{"compound": "Hf2ZrSe3S2Te", "system": "sheet", "method": "PET-MAD-S 1.6 (machine-learned potential)", "mixing energy relative to isostructural Hf2ZrS5Te and Hf2ZrSe5Te sheets [meV/atom]": -0.261}